First-principles data

Mo thermal ALD on Mo(110) with MoCl$_5$ as the precursor and CH$_3$OH as the co-reactant, doses: 10 Pa for 2 s then 100 Pa for 10 s, with 5 s purges; a mean-field microkinetic model on r²SCAN+rVV10//rev-vdW-DF2 (worse than guessing on published processes) (remark: this model missed its lab check; no growth of Mo, with solid MoCl2 favoured; that may be false, as this functional puts deposition too far uphill); net Mo GPC at 100 °C: 0.00 atoms/nm²; net Mo GPC at 200 °C: 0.00 atoms/nm²; net Mo GPC at 300 °C: 0.00 atoms/nm²; net Mo GPC at 400 °C: 0.00 atoms/nm²
Mo$_3$Si thermal ALD with alternating MoBr$_4$ and Si$_3$H$_8$ pulses, MoBr$_4$ first, on Si-terminated Mo$_3$Si(110), doses: 10 Pa for 2 s then 100 Pa for 10 s, with 5 s purges; a mean-field microkinetic model on rev-vdW-DF2 (worse than guessing on published processes) (remark: this model missed its lab check; growth from the precursor alone may be false; some by-products' volatility is assumed; self-limited growth, off the film's composition; the amount may depend on the film's assumed reach); net Mo GPC at 300 °C: 20 atoms/nm²; net Si GPC at 300 °C: 39 atoms/nm²; net Mo GPC at 400 °C: 21 atoms/nm²; net Si GPC at 400 °C: 43 atoms/nm²
MoSi$_2$ film grown by thermal ALD from sequential MoF$_5$ and SiH$_2$I$_2$ exposures, in that order, on Si-terminated tetragonal-phase MoSi$_2$(112), doses: 10 Pa for 2 s then 100 Pa for 10 s, with 5 s purges; a mean-field microkinetic model on r²SCAN+rVV10//rev-vdW-DF2 (worse than guessing on published processes) (remark: this model missed its lab check; growth from the precursor alone may be false; saturation is unsure, as dense layers rebuild the surface; unlimited, CVD-like growth from an endless supply of gas, off the film's composition; the outcome rests on a by-product's vapour pressure, which is very unsure); net Mo GPC at 200 °C: 11 atoms/nm²; net Si GPC at 200 °C: 0.00 atoms/nm²